First-principles data

r2SCAN gives CuAuAl$_{2}$Se$_{4}$ (#82) an electron band mass of 0.13 m0.

r2SCAN+rVV10 predicts that La2NiTiO6 (R-3) (remark: not the ground state; doubtful) has an electron band mass of 1.19 m0.

rVV10 gives W2Mo3S5Se5 (Cm) (remark: doubtful) an electron band mass of 0.69 m0.

PBEsol predicts that Li$_{2}$MgZrSe$_{3}$S (#6) has an electron band mass of 0.31 m0.

HISS predicts that Cs$_{2}$LiSb (#63) has an electron band mass of 0.22 m0.

BEEF-vdW gives CuGaSTe (#9) an electron band mass of 0.10 m0.

r2SCAN predicts that CsHg$_{2}$TlTe$_{2}$Se$_{2}$ (#5) has an electron band mass of 0.33 m0.

r2SCAN gives CuZnGaS3 (Cm) an electron band mass of 0.18 m0.

optB86b-vdW gives a 2D form of MgI$_{2}$ (#156) (4 layers) an electron band mass of 0.40 m0.

PBEsol gives ScTaCo2Bi2 (Pmn21) (remark: doubtful) an electron band mass of 1.45 m0.

r2SCAN+D3(BJ) gives a 2D form of RhBr$_{3}$ (#12) (1 layer) (remark: doubtful) an electron band mass of 2.04 m0.

r2SCAN+D3(BJ) predicts that Sc$_{2}$Se$_{3}$ (#164) has an electron band mass of 0.59 m0.

r2SCAN predicts that LiTlZnSe$_{2}$ (#12) has an electron band mass of 0.29 m0.

HLE17 predicts that a sheet of Ta2WMoO11 (R3m) (1 layer) has an electron band mass of 0.68 m0.

r2SCAN+rVV10 gives a 2D form of Mg$_{2}$NiBr$_{6}$ (#12) (2 layers) an electron band mass of 2.17 m0.

TASK predicts that Ca$_{2}$CdI$_{6}$ (#162) has an electron band mass of 0.79 m0.

r2SCAN+D3(BJ) predicts that a 2D form of ordered W$_{0.5}$Mo$_{0.5}$S$_{0.5}$Se$_{1.5}$ (#6) (2 layers) has an electron band mass of 0.45 m0.

rVV10 gives Hf$_{3}$S$_{4}$Se$_{2}$ (#157) an electron band mass of 0.59 m0.

WC predicts that Al$_{2}$GeO$_{5}$ (#63) has an electron band mass of 0.44 m0.

r2SCAN predicts that a 2D form of LiO$_{2}$Cl (#138) (1 layer) has an electron band mass of 1.18 m0.

r2SCAN+D3(BJ) predicts that SrGeSe$_{3}$ (#12) has an electron band mass of 0.26 m0.

r2SCAN predicts that Ge$_{3}$Se$_{5}$O (#1) has an electron band mass of 0.62 m0.

GLLB-SC gives Y$_{5}$ScN$_{6}$ (#12) (remark: doubtful) an electron band mass of 0.29 m0.

PBEsol gives BaPb$_{3}$SeS$_{3}$ (#139) an electron band mass of 0.15 m0.